Simulation summary

- Pt4Cu3Sn [I4/mmm], (100) surface, 10.0 Å film: PBEsol (remark: doubtful) DOS within ~0.2 eV of EF 0.513 states/eV per atom
- Al3ZnSr2(010) slab [No. 8], t_film = 11.7 Å: r2SCAN average nearest-neighbor distance ⟨dNN⟩ 2.877 Å, slab thickness between the outermost nuclei 9.891 Å, separation of the closest pair of atoms 2.646 Å
- Al4GaN5(110) slab [No. 87], t_film = 18.3 Å: LDA conduction band minimum below the vacuum level 2.9 eV
- AlGa2ScN4 [No. 38], Se at the N position (Se_N) (next to 1 Al, 2 Ga and 1 Sc), 1 in every 16 substituted: r2SCAN substitutional energy 3.3 eV
- La2SbTe3 [No. 129], P at the Te position (P_Te) (site 1 of 3), doped with 16.7% phosphorus: r2SCAN+D4 DOS within ~0.4 eV of EF 0.200 states/eV per atom
- Ir2YSi2 [No. 67], Hf at the Y position (Hf_Y), 1 in every 6 substituted: PET-MAD-S 1.6 (machine-learned potential) substitutional energy 1.2 eV
- CaRhCoP2 [I-4m2]: PBEsol+DMFT largest long-lived d-shell local moment in the paramagnetic state 0.463 μB, largest instantaneous d-shell moment m_inst 1.429 μB
- GdTe3 (gadolinium tritelluride) [No. 63], two-dimensional (2D) nanosheet, 1-layer slab: rVV10+SOC (remark: doubtful) DOS within ~0.2 eV of EF 0.441 states/eV per atom